[PBEsol on r2SCAN+rVV10 geometries] substrate-free HfO2 film 8 cation layers thick, cut parallel to the (112) plane of the tetragonal P42/nmc crystal, Miller indices referred to a 3.6 × 3.6 × 5.2 Å cell, 2 H2O adsorbed per 36 Å² surface cell on each side (remark: not checked against measurements; it may have no barrier to the lower form; sensitive to the arrangement of H; only metastable): magnitude of the vacuum-level step across the film = 0.00 eV
[r2SCAN molecular dynamics] fluorinated α-Al2O3(1-102), with 8.2 terminal F and 8.2 bridging F per nm², recoil ejection of F from the surface, F coordinated to 1 Al of the surface, topmost atom 0.01 Å higher, F kicked straight out along the normal, lateral cell area 1.22 nm², 0 K (remark: not checked against measurements; from the kinematics of one elastic head-on hit from behind, so not a sputtering threshold): minimum He projectile energy E_min for the threshold recoil = 14.4 eV, minimum Ne projectile energy E_min for the threshold recoil = 8.32 eV, minimum Ar projectile energy E_min for the threshold recoil = 9.51 eV, minimum Kr projectile energy E_min for the threshold recoil = 13.8 eV, minimum Xe projectile energy E_min for the threshold recoil = 18.8 eV, electron energy Ee required to produce the threshold recoil in a head-on elastic collision = 67.5 keV
[r2SCAN+rVV10] perovskite modification of LaErO3, space group Pnma, zero stress, pseudocubic axes with a ≤ b ≤ c (remark: not checked against measurements): average M–X–M angle between connected octahedra = 140.7 deg, max. cell-angle deviation from 90° = 1.9 deg
[PBE0-D3(BJ)] gas-phase reaction Al(iPr-amd)(C2H5)2 → AlH(iPr-amd)(C2H5) + C2H4, iPr-amd: N,N'-diisopropylacetamidinate (remark: the same calculation in ωB97M-V missed its lab check): ΔrH(298 K) = 136.2 kJ mol⁻¹, ΔrS(298 K, 1 bar) = 155 J/(mol K)
[harmonic transition-state theory on rev-vdW-DF2] hydrogen loss from adsorbed CH2C (CH2C* → CHC* + H*) on the Si/Ti-terminated C54-TiSi2(131) slab with bulk axes a < b < c (remark: this method missed its lab check on barriers): log10 of the forward rate constant in s⁻¹ at 200 °C = 3.5, log10 of the forward rate constant in s⁻¹ at 300 °C = 5.3, log10 of the forward rate constant in s⁻¹ at 400 °C = 6.5, log10 of the reverse rate constant in s⁻¹ at 300 °C, per site at unit coverages = 7.9
[HISS] a-InGaZnO (In:Ga:Zn = 2:1:1) with one O atom replaced by F, O site, pre-defect bonds 1.91/1.95 Å to Zn and 2.18/2.28 Å to In, EF = EC, vs. ½F2 and ½O2 (remark: a learned potential made the glass; not checked against measurements; one site in one model; includes a lasting rearrangement of the glass): E_f (q = -1) = 1.08 eV
[r2SCAN+rVV10] amorphous SiO2 with 4.1 OH/nm², reaction [C4H9O3P]H* + Hf(MeCp)2Me(OMe) → [C4H9O3P]Hf(MeCp)2(OMe)* + CH4 (Hf(MeCp)2Me(OMe) = methoxo(methyl)bis(methylcyclopentadienyl)hafnium) at a full inhibitor layer of butylphosphonic acid (bound by BuPO3H2 + OH* → PC4H10O3* + H2O; 3.4 per nm²), surface cell area 1.45 nm² (remark: not checked against measurements; one patch of a glass that a learned potential made; the slab has a lower form; the top may be a constrained point on the way into the layer): ΔE‡ relative to the separated reactants = 0.50 eV
[ωB97M-V//ωB97X-D3(BJ)] Pt(OH) + O channel of gas-phase PtO(OH) dissociation (remark: not checked against measurements): bond dissociation energy at 0 K = 4.11 eV
[LAK on r2SCAN geometries] amorphous In-Ga-Zn oxide (In:Ga:Zn = 1:1:4), Zn atom (bonded to 5 O; 2.80 Å from the defect) at interstitial H (charge -1; as a hydroxyl; nearest metals Ga at 2.5 Å, In at 2.5 Å, In at 2.6 Å, In at 2.7 Å and Zn at 2.8 Å) (remark: such values missed their lab check; a learned potential made the glass; it may ionize in a larger cell; metals trap two of the electrons, and in HSE06 such forms are almost never as stable as charge +1; includes a lasting rearrangement of the glass): ⁶⁷Zn C_Q = 9.0 MHz
[DD-r2SCAN] β-Si3N4 in P6_3/m, No. 176, defect pair of magnesium incorporated on the silicon sublattice and oxygen in an interstitial position, minimum-energy configuration at every charge state (remark: not checked against measurements): (-/2-) double acceptor level above the valence band = 2.27 eV, pressure dependence of the (-1/-2) level above EV, d(ET − EV)/dP = -7 meV/GPa, d[EC − ε(-1/-2)]/dP = 21 meV/GPa
[B2GP-PLYP-D3(BJ)//ωB97X-D3(BJ)] gas-phase dissociative electron attachment e⁻ + InMe2(OSiH3) → InMe(OSiH3) + CH3⁻ (remark: not checked against measurements): thermochemical threshold Eth(0 K) = 2.60 eV
[LAK on r2SCAN geometries] amorphous In-Ga-Zn-O (In:Ga:Zn = 1:3:2), Ga atom (bonded to 4 O at 1.81 to 1.94 Å), defect-free, melt-quenched sample 4 (remark: such values missed their lab check; a learned potential made the glass): ⁷¹Ga C_Q = 26.9 MHz
[r²SCAN] amorphous In-Ga-Zn-O (In:Ga:Zn = 1:2:1), O atom (bonded to 1 In, 1 Ga and 2 Zn; 3.42 Å from the defect) at interstitial H (charge -1; as H on metal; nearest metals Zn at 1.5 Å, Ga at 2.1 Å, In at 3.3 Å, Zn at 3.4 Å and Ga at 3.5 Å) (remark: not checked against measurements; a learned potential made the glass; usually not the lowest form at this charge; includes a lasting rearrangement of the glass; without the cell's charged background, about 0.2 eV higher per unit of positive charge; with the core hole its sign may differ): initial-state O 1s binding energy relative to the average for oxygen in the defect-free film = 0.34 eV, initial-state oxygen 1s core-electron binding energy minus that of the same atom without the defect = -0.17 eV
[PBE0-D3(BJ)//ωB97X-D3(BJ)] gas-phase dissociative ionization e⁻ + Nb(O)Me2 → Nb(O)Me + CH3⁺ + 2 e⁻ (remark: not checked against measurements): thermochemical threshold Eth(0 K) = 12.90 eV
[PBEsol on r2SCAN+rVV10 geometries] r-TiO2 (rutile phase), (110) film clamped to the lattice of MoO2, space group Imma, the ideal rutile cell's axes a ≤ b (remark: not checked against measurements): avg. Ti Born effective charge (BEC, aa component) = 5.41 e, mean Born effective charge Z*bb of Ti = 5.41 e, average c-axis Born charge of titanium = 7.34 e, avg. O Born effective charge (BEC, aa component) = -2.70 e, mean Born effective charge Z*bb of O = -2.70 e, average c-axis Born charge of oxygen = -3.67 e
[GGA-PBEsol] anatase TiO2 with 3 Sn for Ti in 8 formula units, one quasi-random cell, stress-free, space group P2, the ideal anatase cell's axes a ≤ b (remark: not checked against measurements): lattice parameter a = 3.838 Å, lattice parameter b = 3.838 Å, unit cell parameter c = 10.024 Å, volume per formula unit = 36.91 Å^3
[HSE06 + transition-state theory with r2SCAN prefactors] O vacancy in amorphous In–Ga–Zn–O with a cation ratio In:Ga:Zn of 3:2:1, structure 7, 174 atoms per cell (remark: a learned potential made the glass; not checked against measurements): diffusion activation energy of the defect (charge state +2, 100–400 °C) = 1.08 eV, common logarithm of the pre-exponential diffusion constant D₀ in cm² s⁻¹, charge state +2, 100 to 400 °C = -1.9
[r²SCAN] melt-quenched amorphous InGaZnO4 (quench rate 270 K/ps), Zn atom (bonded to 6 O; 3.37 Å from the defect) at interstitial H (charge +1; as a hydroxyl; nearest metals Ga at 2.4 Å, Zn at 2.5 Å, Zn at 2.6 Å, In at 2.9 Å and Zn at 2.9 Å) (remark: not checked against measurements; a learned potential made the glass; includes a lasting rearrangement of the glass; without the cell's charged background, about 0.2 eV higher per unit of positive charge; with the core hole its sign may differ): initial-state Zn 1s binding energy relative to the average for zinc in the defect-free film = -0.24 eV, initial-state zinc 1s core-electron binding energy minus that of the same atom without the defect = 0.12 eV
[LAK on r2SCAN geometries] amorphous oxide of In and Zn in the atomic ratio 1:2, Zn atom (bonded to 4 O; to 3 O without the defect; 2.39 Å from the defect) at interstitial H (charge -1; as a hydroxyl; nearest metals Zn at 2.3 Å, Zn at 2.4 Å, Zn at 2.5 Å, In at 2.8 Å and Zn at 3.0 Å) (remark: such values missed their lab check; a learned potential made the glass; metals trap two of the electrons, and in HSE06 such forms are almost never as stable as charge +1): ⁶⁷Zn C_Q = 14.2 MHz
[r2SCAN on r2SCAN+rVV10 geometries] B in place of Al paired with Sc in place of Al at the 180° domain wall on (21-30) in wurtzite AlN, an IDB* with a kink every 2½ cells, whose step moves those kinks, charge 0, defect at (0.333, 0.667, 0) and (-0.667, -0.333, 0) of the non-polar parent's cell, one defect per 82 Å² of wall (remark: not checked against measurements): defect binding energy at the domain wall, where positive values favor binding = 0.267 eV, absolute difference in defect energy between the two domains = 0.000 eV
[RPBE] Σ67 (776)[1-10] symmetric tilt grain boundary in bcc W (remark: not checked against measurements): ideal work of separation = 4.40 J m⁻²
[rev-vdW-DF2] bare Mo(110), ordered monolayer of the phosphonic acid C8H19O3P (R-PO(OH)2 → RPO3H* + ½ H2, R = octyl), 4.77 molecules per nm², 1 per cell (remark: this kind of calculation missed its lab check; such changes were mostly too negative): Φ_coated − Φ_uncoated = -2.76 eV
[HSE] Cl at an interstitial site in amorphous In-Ga-Zn oxide (In:Ga:Zn = 2:3:1 at. ratio), mean across sites, EF at CBM, reservoir ½Cl2 (remark: a learned potential made the glass; not checked against measurements): E_f (q = -1) = -0.57 eV
[harmonic transition-state theory on rev-vdW-DF2] *TiNF3 → *TiNF2 + *F on the N/Ti-terminated TiN(100) facet (remark: this method missed its lab check on barriers): log10 of the forward rate constant in s⁻¹ at 200 °C = -1.8, log10 of the forward rate constant in s⁻¹ at 300 °C = 0.9, log10 of the forward rate constant in s⁻¹ at 400 °C = 2.7, log10 of the reverse rate constant in s⁻¹ at 300 °C, per site at unit coverages = 5.5